HSE06+D3 predicts that orthorhombic Mo3S5Se in Pna2_1 has a computed least direct gap of 1.20 eV, a density of 5.71 g/cm³ and an energy above competing phases of 2 meV/atom.